Relaxed structures from a DFT study of an O vacancy near the interface of orthorhombic Hf0.5Zr0.5O2(100) on amorphous Al2O3

They can include metastable forms and reference structures, such as a clean host or a free molecule. Learned potentials proposed many of the starting structures, and made any amorphous part.

A periodic cell (Al108Hf50O361Zr50), relaxed in HSE06:
569
Lattice="11.3553 11.343 0 -11.2586 11.343 0 0 0 24.4208" pbc="T T T"
O -7.69 8.176 0.118
O 3.621 8.174 0.126
O -3.77 8.672 0.104
O 7.536 8.678 0.113
O -6.825 10.781 0.095
O 4.481 10.78 0.098
O -5.052 12.943 0.102
O 6.255 12.941 0.098
O -4.147 15.308 0.062
O 7.161 15.308 0.053
O 1.385 3.395 0.171
O -2.676 6.104 0.171
O 1.43 14.736 0.169
O -6.552 15.843 0.247
O 4.751 15.837 0.232
O -2.629 17.45 0.179
O -1.231 10.07 0.393
O 10.076 10.074 0.391
O -0.169 6.459 0.516
O -9.498 10.992 0.518
O 1.808 10.989 0.52
O -2.282 13.53 0.491
O 9.026 13.53 0.489
O -0.12 17.802 0.515
Zr -4.896 11.112 0.945
Zr 6.413 11.111 0.946
Zr -2.437 4.249 1.149
Zr 4.147 6.387 1.067
Zr -9.344 12.984 1.133
Zr 1.96 12.982 1.133
Zr 4.195 17.728 1.055
Zr -0.201 8.311 1.233
Zr -2.388 15.595 1.151
Zr -0.154 19.657 1.228
Hf 1.078 5.067 1.42
Hf 1.127 16.409 1.417
Hf -3.75 7.213 1.504
Hf -8.059 9.735 1.462
Hf 3.248 9.735 1.468
Hf 9.92 11.964 1.549
Hf -5.718 14.386 1.475
Hf 5.588 14.388 1.465
Hf -3.703 18.563 1.516
Hf -1.389 11.961 1.55
O -7.48 13.18 1.81
O 3.826 13.175 1.805
O -3.153 10.964 1.962
O 8.157 10.967 1.961
O -0.658 4.055 2.079
O 1.54 8.613 2.078
O -0.611 15.401 2.082
O 1.587 19.958 2.074
O -5.379 6.191 2.237
O 5.912 6.232 2.286
O -1.857 7.928 2.419
O -1.808 19.273 2.414
O 0.418 1.152 2.487
O 2.797 5.652 2.525
O -6.219 10.223 2.464
O 5.088 10.22 2.466
O 0.463 12.491 2.488
O 2.846 16.994 2.52
O -3.952 14.765 2.571
O 7.355 14.762 2.562
O -7.451 8.01 2.737
O -5.206 12.57 2.713
O 6.102 12.568 2.707
O 1.626 3.413 2.793
O -2.94 5.673 2.797
O 3.856 8.009 2.757
O 1.672 14.753 2.791
O -2.896 17.02 2.802
O -0.754 10.298 2.876
O -0.699 21.644 2.871
O 0.38 6.426 3.093
O -4.205 8.554 3.099
O 7.108 8.565 3.109
O -8.656 10.961 3.114
O 2.649 10.96 3.114
O 0.432 17.767 3.092
O -1.861 13.125 3.208
O 9.447 13.127 3.207
O -6.373 15.317 3.221
O 4.93 15.303 3.214
Zr -2.512 9.658 3.708
Zr 8.803 9.665 3.708
Zr -6.91 11.984 3.73
Zr 4.396 11.984 3.724
Zr -0.158 2.896 3.78
Zr 2.112 7.431 3.797
Zr -0.112 14.24 3.781
Zr 2.163 18.778 3.787
Zr -4.715 5.134 3.862
Zr -4.659 16.478 3.874
Hf 3.073 4.093 4.12
Hf -1.42 6.373 4.076
Hf -5.975 8.655 4.088
Hf 5.338 8.653 4.099
Hf -10.499 10.902 4.1
Hf 0.805 10.901 4.101
Hf -3.694 13.188 4.08
Hf 7.611 13.192 4.075
Hf 3.123 15.433 4.114
Hf -1.367 17.716 4.075
O -3.568 11.124 4.634
O 7.741 11.128 4.634
O -8.056 13.379 4.636
O 3.243 13.374 4.631
O -1.282 4.347 4.671
O -5.846 6.623 4.709
O 0.968 8.871 4.66
O -1.236 15.689 4.671
O 1.015 20.215 4.654
O 5.535 6.635 4.81
O 0.16 1.288 5.123
O 2.415 5.828 5.122
O -2.081 8.107 5.087
O -6.605 10.397 5.116
O 4.698 10.394 5.111
O 0.208 12.63 5.123
O 2.471 17.176 5.122
O -2.026 19.451 5.074
O -4.307 14.881 5.187
O 6.993 14.884 5.182
O 1.327 3.549 5.417
O -3.201 5.834 5.382
O -7.738 8.128 5.385
O 3.58 8.114 5.394
O -0.916 10.372 5.447
O -5.439 12.649 5.383
O 5.863 12.646 5.375
O 1.37 14.895 5.415
O -3.145 17.175 5.388
O -0.869 21.718 5.444
O -0.166 6.584 5.807
O -4.668 8.869 5.798
O 6.638 8.883 5.811
O -9.198 11.102 5.828
O 2.107 11.1 5.828
O -2.399 13.383 5.824
O 8.904 13.384 5.822
O -6.89 15.672 5.845
O 4.405 15.65 5.839
O -0.114 17.927 5.804
Zr -2.554 4.089 6.413
Zr 4.259 6.37 6.444
Zr -0.293 8.634 6.406
Zr -4.793 10.909 6.394
Zr 6.518 10.91 6.392
Zr -9.297 13.132 6.41
Zr 2.006 13.133 6.406
Zr -2.516 15.434 6.415
Zr 4.281 17.711 6.408
Zr -0.245 19.977 6.402
Hf 0.969 5.149 6.724
Hf -3.541 7.426 6.713
Hf -8.044 9.7 6.743
Hf 3.262 9.698 6.735
Hf -1.274 11.962 6.726
Hf 10.034 11.965 6.723
Hf 5.545 14.222 6.746
Hf 1.013 16.493 6.727
Hf -3.502 18.77 6.71
Hf -5.75 14.241 6.75
O -0.724 4.001 7.309
O -5.225 6.274 7.26
O 1.539 8.601 7.307
O -2.989 10.837 7.319
O 8.32 10.842 7.319
O -7.47 13.087 7.311
O 3.832 13.073 7.308
O -0.69 15.362 7.318
O 1.586 19.945 7.305
O 0.46 1.119 7.729
O 2.735 5.668 7.713
O 0.51 12.461 7.727
O 2.782 17.017 7.706
O -1.778 7.958 7.761
O -6.254 10.212 7.793
O 5.054 10.204 7.787
O -3.976 14.742 7.773
O 7.313 14.76 7.756
O -1.722 19.296 7.755
O -2.855 5.678 7.99
O 3.905 7.946 7.995
O -7.407 7.962 8.007
O -0.658 10.207 8.039
O -5.114 12.501 8.044
O 6.192 12.499 8.041
O -2.865 17.057 7.985
O -0.607 21.552 8.036
O 1.61 3.396 8.06
O 1.656 14.742 8.058
O 7.194 8.519 8.442
O 0.388 6.306 8.45
O -4.131 8.527 8.452
O -8.609 10.826 8.494
O 2.699 10.815 8.495
O -1.839 13.114 8.484
O 9.461 13.124 8.48
O -6.353 15.343 8.488
O 4.956 15.335 8.488
O 0.435 17.648 8.451
Zr -4.674 5.161 9.013
Zr 2.125 7.384 9.009
Zr -6.862 11.928 9.048
Zr -4.639 16.497 9.015
Zr 2.175 18.727 9.01
Zr -0.194 2.866 9.05
Zr -2.454 9.714 9.083
Zr 8.862 9.717 9.079
Zr 4.443 11.92 9.05
Zr -0.146 14.209 9.053
Hf -10.471 10.817 9.298
Hf 0.835 10.814 9.298
Hf -1.378 17.737 9.345
Hf 3.101 4.004 9.369
Hf -1.417 6.393 9.354
Hf -5.913 8.576 9.407
Hf 5.407 8.562 9.372
Hf -3.64 13.191 9.421
Hf 7.664 13.193 9.419
Hf 3.156 15.345 9.368
O -5.917 6.538 9.833
O 5.387 6.532 9.786
O 0.951 8.812 9.928
O -8.046 13.315 9.949
O 3.261 13.312 9.947
O 1.003 20.159 9.927
O -1.218 4.372 10.004
O -3.577 11.171 9.984
O 7.734 11.173 9.978
O -1.181 15.714 9.992
O 2.458 5.734 10.242
O 2.512 17.076 10.239
O 0.212 1.194 10.296
O 0.264 12.536 10.295
O -4.221 14.925 10.35
O 7.091 14.935 10.34
O -1.996 8.119 10.416
O -1.945 19.461 10.41
O -3.23 5.887 10.547
O -6.553 10.333 10.508
O 4.758 10.329 10.498
O -3.178 17.227 10.549
O -0.985 10.435 10.636
O 10.322 10.434 10.633
O 1.319 3.482 10.724
O -7.768 8.06 10.668
O 3.541 8.055 10.658
O -5.51 12.688 10.721
O 5.8 12.689 10.718
O 1.365 14.824 10.723
O -4.515 8.898 11.008
O 6.798 8.895 10.99
O -0.175 6.617 11.178
O -9.182 10.928 11.194
O 2.127 10.927 11.192
O -2.347 13.369 11.162
O 8.953 13.37 11.162
O -6.883 15.585 11.227
O 4.422 15.579 11.23
O -0.127 17.96 11.17
Zr -9.378 12.902 11.532
Zr 1.927 12.902 11.531
Zr 4.096 6.278 11.638
Zr 4.157 17.62 11.64
Zr -0.189 20.099 11.649
Zr -2.679 4.16 11.654
Zr -0.239 8.758 11.652
Zr -4.787 10.86 11.703
Zr 6.521 10.853 11.693
Zr -2.63 15.505 11.653
Hf 0.798 5.055 11.891
Hf 0.851 16.403 11.887
Hf -3.427 7.418 11.964
Hf -3.377 18.761 11.956
Hf -7.912 9.539 12.118
Hf 3.399 9.535 12.108
Hf -1.247 11.956 12.18
Hf 10.06 11.956 12.177
Hf -5.928 14.075 12.223
Hf 5.374 14.068 12.227
O -5.4 6.844 12.342
O 5.902 6.848 12.321
O -0.855 4.128 12.66
O 2.354 5.929 12.731
O -2.862 10.685 12.716
O 8.444 10.683 12.71
O -0.803 15.474 12.654
O 2.404 17.276 12.731
O 1.511 8.537 12.789
O -7.844 13.328 12.766
O 3.46 13.325 12.768
O 1.558 19.882 12.791
O 0.388 1.647 12.927
O 0.436 12.991 12.927
O -4.157 14.724 12.964
O 7.15 14.719 12.961
O -2.992 5.707 13.098
O -1.626 8.089 13.129
O -0.18 10.356 13.112
O -2.944 17.053 13.097
O -1.577 19.431 13.125
O -0.134 21.7 13.111
O -6.099 9.792 13.184
O 5.21 9.781 13.172
O 6.149 12.245 13.21
O -5.153 12.253 13.214
O -7.488 7.706 13.435
O 3.818 7.701 13.428
O -3.915 8.256 13.832
O 7.392 8.255 13.825
O -1.876 1.975 13.905
Al -0.339 2.985 13.947
O 1.365 3.878 13.914
Al -5.676 7.804 13.893
Al 5.63 7.807 13.88
O -8.433 10.44 13.904
O 2.879 10.436 13.899
O -1.828 13.323 13.905
Al -0.291 14.332 13.944
O 1.414 15.222 13.915
Al 2.111 7.164 14.05
Al -2.632 9.509 14.084
Al 8.676 9.508 14.078
O -6.85 15.149 14.142
O 4.457 15.147 14.142
Al 2.16 18.508 14.05
Al 2.888 2.907 14.194
Al 1.208 9.915 14.195
Al 2.934 14.25 14.195
Al 1.251 21.258 14.197
Al -3.339 14.073 14.363
Al 7.97 14.071 14.361
O 0.312 6.378 14.47
O 0.361 17.722 14.468
Al -3.623 5.745 14.747
Al -1.127 7.361 14.74
Al -3.577 17.09 14.743
Al -1.079 18.703 14.736
O -5.376 6.084 14.794
O 5.929 6.087 14.783
Al -4.857 11.67 14.843
Al 6.451 11.668 14.839
Al -7.091 9.945 15.012
Al 4.216 9.943 15.011
Al 4.474 5.181 15.202
Al 4.522 16.522 15.204
O 1.588 8.428 15.29
O -3.526 10.549 15.27
O 7.781 10.547 15.266
O 1.635 19.771 15.292
O -3.212 4.142 15.413
Al 0.965 4.97 15.406
O 2.756 5.821 15.356
O -1.269 9.058 15.401
O -3.167 15.488 15.413
Al 1.012 16.314 15.404
O 2.804 17.163 15.357
O -1.221 20.399 15.398
O -6.03 8.526 15.494
O 5.276 8.524 15.487
O 7.053 13.148 15.492
O -4.254 13.15 15.496
O -0.502 3.874 15.589
O -10.529 10.974 15.641
O 0.782 10.974 15.64
O -8.92 13.442 15.553
O 2.391 13.443 15.555
O -0.456 15.221 15.586
O -2.385 6.605 15.733
O -2.336 17.948 15.731
O -6.24 11.318 15.809
O 5.068 11.315 15.806
O -8.063 9.931 16.533
O 3.243 9.931 16.531
Al -9.599 12.242 16.513
Al 1.712 12.241 16.513
Al -0.288 9.965 16.589
Al -0.241 21.305 16.589
Al -1.938 3.991 16.657
Al -1.891 15.339 16.654
O 4.446 4.904 16.956
Al 6.124 8.149 16.995
Al -5.183 8.15 17.001
Al 2.21 8.638 16.953
Al -3.093 10.306 16.965
Al 8.213 10.304 16.961
O 4.491 16.244 16.957
Al 2.258 19.982 16.953
O 1.165 5.234 17.226
Al -3.928 13.335 17.191
Al 7.378 13.332 17.188
O 1.21 16.577 17.226
O -2.226 2.328 17.273
O -3.447 8.631 17.333
O 7.859 8.629 17.329
O -2.176 13.676 17.27
O -4.657 6.463 17.431
O -1.488 10.906 17.444
O 9.816 10.903 17.443
O -4.608 17.805 17.427
Al 2.919 5.663 17.485
Al -6.965 10.999 17.497
Al 4.343 10.996 17.495
Al 2.965 17.005 17.484
Al -2.75 6.88 17.676
Al -2.702 18.224 17.672
O 0.472 1.382 17.756
O 3.085 7.382 17.779
O 0.715 9.166 17.812
O -3.947 11.643 17.764
O 7.355 11.64 17.761
O 0.524 12.726 17.754
O 3.132 18.724 17.779
O 0.762 20.508 17.813
O -5.959 9.419 17.933
O 5.348 9.415 17.929
O -8.471 11.974 17.858
O 2.838 11.972 17.859
O -4.809 14.574 17.886
O 6.496 14.572 17.882
Al -5.319 16.207 17.914
Al 5.987 16.206 17.911
O -2.32 5.079 17.989
O -2.273 16.424 17.99
Al -1.194 1.202 18.199
Al -1.143 12.551 18.193
O -0.98 7.15 18.266
O -0.934 18.494 18.267
Al 0.211 5.851 18.6
Al 0.256 17.193 18.6
O -6.199 11.648 19.002
O 5.107 11.638 19.006
Al -9.618 12.421 19.178
Al 1.689 12.419 19.179
O 3.1 5.342 19.306
Al 0.042 8.336 19.312
O 3.146 16.683 19.305
Al 0.088 19.678 19.312
O 1.21 6.997 19.494
Al -4.374 11.449 19.475
Al 6.936 11.445 19.474
O 1.255 18.338 19.494
Al -6.315 9.214 19.616
Al 4.993 9.216 19.614
O -3.328 6.805 19.726
O -5.402 16.284 19.681
O 5.904 16.282 19.677
O -3.284 18.148 19.733
O -1.13 2.097 19.77
O 1.664 2.834 19.755
O -0.463 4.723 19.773
Al 3.05 7.242 19.767
O -8.091 9.196 19.844
O 3.217 9.197 19.844
O -1.084 13.437 19.768
O 1.71 14.176 19.755
O -0.418 16.065 19.774
Al 3.097 18.583 19.766
O -6.321 7.475 19.872
O 4.985 7.478 19.876
Al -2.272 5.135 19.96
O -10.784 11.182 19.988
O 0.523 11.181 19.989
Al -2.226 16.479 19.962
O -1.476 8.9 20.145
O -2.517 11.501 20.062
O 8.796 11.503 20.051
O -1.429 20.243 20.148
O -3.194 3.696 20.318
Al 3.038 3.879 20.252
Al -5.003 6.459 20.348
O -6.821 14.179 20.342
O 4.485 14.176 20.337
O -3.145 15.038 20.322
Al 3.085 15.219 20.25
Al 0.066 3.186 20.41
Al 6.301 6.46 20.358
O -4.912 10.019 20.365
O 6.401 10.015 20.366
Al -6.82 12.422 20.447
Al 4.486 12.419 20.448
O -4.469 12.978 20.367
O 6.839 12.975 20.363
Al 0.112 14.528 20.409
O -8.499 11.881 20.51
O 2.807 11.88 20.512
Al -4.994 14.725 20.487
Al 6.313 14.723 20.48
Al -2.678 13.307 20.644
Al 8.63 13.309 20.641
Al -1.07 10.592 20.67
Al 10.238 10.591 20.669
Al -9.255 10.236 20.752
Al 2.052 10.235 20.754
O 0.824 8.935 20.979
O 0.87 20.28 20.978
Al -2.402 7.696 21.15
Al -2.356 19.039 21.152
O -1.987 5.99 21.568
O -1.942 17.334 21.573
O 3.034 7.171 21.817
O 3.082 18.512 21.812
O 2.496 4.293 21.943
O 2.543 15.634 21.941
O -3.567 8.713 22.039
O 7.738 8.708 22.046
O -6.267 11.643 21.972
O 5.041 11.639 21.972
O 0.197 2.753 22.122
O -4.89 6.259 22.085
Al -4.997 10.298 22.116
Al 6.311 10.294 22.117
O 0.244 14.096 22.122
O -4.852 17.603 22.097
O -5.033 14.872 22.299
O 6.271 14.87 22.291
Al 0.267 8.113 22.417
O -8.526 10.092 22.422
O 2.782 10.091 22.424
O -1.019 10.558 22.423
O 10.287 10.56 22.421
O -2.534 13.408 22.412
O 8.772 13.407 22.409
Al 0.314 19.457 22.415
O 0.465 6.355 22.452
O 0.512 17.7 22.45
O -6.013 8.891 22.566
O 5.295 8.889 22.576
Al 2.124 5.902 22.655
Al 2.17 17.244 22.651
Al -7.716 8.549 22.809
Al 3.591 8.549 22.816
Al 1.772 2.976 22.919
O -1.445 7.982 22.901
Al 1.82 14.318 22.918
O -1.397 19.326 22.906
Al -4.714 7.782 23.116
Al 6.593 7.781 23.13
Al -7.628 11.482 23.11
Al 3.68 11.48 23.112
Al -1.248 5.999 23.296
Al -1.201 17.344 23.3
Al -1.134 2.468 23.425
Al -2.466 9.576 23.413
Al 8.841 9.578 23.415
O -3.892 10.863 23.404
O 7.416 10.863 23.402
O -8.541 12.943 23.392
O 2.765 12.941 23.392
Al -3.972 13.846 23.404
Al -1.085 13.812 23.427
Al 7.331 13.846 23.397
Al -5.203 16.329 23.424
Al 6.103 16.33 23.414
O -1.271 4.224 23.783
O 0.807 8.935 23.842
Al 0.236 10.673 23.829
O -1.225 15.568 23.785
O 0.855 20.281 23.839
Al 0.285 22.019 23.827
O -0.175 1.093 24.234
O -0.128 12.434 24.236
O -5.383 6.686 24.34
O 2.428 5.829 24.382
O 5.936 6.682 24.363
O 2.474 17.17 24.377
